BaCaHf2O6 [Pmm2, #25] by DFT (PBE) => theoretical band gap Eg 3.6 eV
Pb2ZrTaO6 [P4/mmm, #123] by DFT (r2SCAN) => average volume per atom 14 Å3/atom
Li3Ga [Fm-3m], on the lattice of Li3Ag by MACE-MPA-0 (machine-learned potential) => G_VRH 14.00 GPa, VRH-averaged elastic modulus E 33.76 GPa, c11 26.75 GPa, c12 15.34 GPa, c44 25.12 GPa, Poisson's ratio (Voigt–Reuss–Hill average) 0.206
MnAl2TiO6 [R3, #146] by DFT (PBEsol) => hole effective mass (harmonic mean over directions) 3.405 m₀, maximum site-projected spin moment 4.334 μB
hcp silver [P6_3/mmc, #194], biaxial ε∥ = +1.5%, (0001) plane by DFT (r2SCAN) => lowest zone-center optical phonon frequency (negative if imaginary) 70.40 1/cm
NaLi5P2 [P3m1, #156] by hybrid DFT (HSE06) => theoretical band gap Eg 1.5 eV
cubic lead titanate by DFT (PBE) => compression modulus 174 GPa [experiment: PbTiO3 (P4mm): bulk modulus 81.56 GPa]
β-Si3N4 [P63/m], +2.25% shear strain between [0001] and [11-20] by HSE06@PBE => theoretical band gap Eg 5.7 eV [experiment: unstrained Si3N4 (amorphous): band gap 5.0 eV (stoichiometric)]
NbWSSe3 [P3m1, #156] by DFT (r2SCAN) (remark: doubtful: it includes the strain energy of another functional's geometry) => heat of formation -0.8 eV/atom
2H-WSe2 [P63/mmc], +2% uniaxial strain along [11-20] by GW (G0W0 from PBE) => theoretical band gap Eg 1.1 eV [experiment: unstrained WSe2 (2H, P63/mmc): band gap 1.2 eV (bulk, indirect)]
Co4NiRuCu2 [P2/m, #10] by DFT (PBEsol) => electronic DOS in a window of about ±0.2 eV centered on the Fermi energy 1.260 states/eV per atom, spin polarization around the Fermi energy -50.51 %, maximum site-projected spin moment 1.671 μB
rutile HfO2 [P42/mnm], +1% biaxial strain in the (001) plane by DFT (PBE) => lowest zone-center optical phonon frequency (negative if imaginary) 94.38 1/cm, mean electronic dielectric constant ε∞ 4.633 [experiment: unstrained HfO2 (phase not stated): electronic permittivity 4 (from refractive index squared)]
ZrSn3S8 [R-3m], +1.6% uniaxial strain along [0001], other dimensions held by HSE03 => theoretical Eg (direct) 1.349 eV
LiSrHfBiO6 [F-43m, #216] by optB88-vdW (remark: doubtful) => hole effective mass (harmonic mean over directions) 1.458 m₀
Ruddlesden-Popper strontium orthostannate [I4/mmm, #139] by DFT (PBEsol) => electron effective mass m* 0.35 m₀
CuAu-ordered InGaSb2, under uniaxial strain of +1% in the [110] direction by SCAN => E(ε) − E(0) 0.353 meV per atom, stress along the uniaxial loading direction (positive for tension) 0.405 GPa